Computed values

compound  symmetry  system  functional  remark  result
Ca1 Cd2 S3  C2/m  -  HSE12  -  min. optical phonon freq. at Γ (imag. as negative) 67.47 1/cm
NiPbBr6  R-3  -  PBEsol  -  min. optical phonon freq. at Γ (imag. as negative) 40.35 1/cm
Lu3As2Se  P-3m1  -  SevenNet-l3i5 (machine-learned potential)  -  min. optical phonon freq. at Γ (imag. as negative) 59.96 1/cm
Be1 Mn1 O2  I-42d  -  PET-OMat-S (machine-learned potential)  not the ground state  min. optical phonon freq. at Γ (imag. as negative) 129.4 1/cm
C20H8N2S4  P2_1  at 4.5 GPa  r2SCAN+D3(BJ)  -  min. optical phonon freq. at Γ (imag. as negative) 19.03 1/cm
Co7 Fe2  P-31m  -  MACE-MPA-0 (machine-learned potential)  -  min. optical phonon freq. at Γ (imag. as negative) 90.76 1/cm
Cl1 H1 Li2  R-3m  +3% biaxial strain in the (0001) plane, other dimensions held  PBEsol  -  min. optical phonon freq. at Γ (imag. as negative) 200.0 1/cm
Al3 In4 N7  R3m  -  PET-OMAD-S (machine-learned potential)  -  min. optical phonon freq. at Γ (imag. as negative) 65.66 1/cm
Al2 Ga1 In3 Sb6  Pmm2  -  PET-MAD-S 1.6 (machine-learned potential)  -  min. optical phonon freq. at Γ (imag. as negative) 35.55 1/cm
SrPb2Te3  Immm  -  PBEsol  -  min. optical phonon freq. at Γ (imag. as negative) 36.02 1/cm; ε∞ (isotropic average) 15.77; zero-frequency electronic refractive index (directional average) 3.972
Fe3 S4 Zn1  P-43m  -  WC  not the ground state; doubtful  min. optical phonon freq. at Γ (imag. as negative) 100.3 1/cm
Ga2 Se1 Te1  P6_3mc  +1.6% biaxial strain in the (0001) plane, other dimensions held  r2SCAN+D3(BJ)  -  min. optical phonon freq. at Γ (imag. as negative) 15.93 1/cm